Simulation summary

Crystal, Space group, Case, Functional, ΔE vs. the undeformed cell [meV/atom], "Average in-plane normal stress (+ tensile, − compressive) [GPa]"
BaFe2Al9, P6/mmm, -1.5% isotropic strain within the (0001) plane, PBE, 4.047, -2.462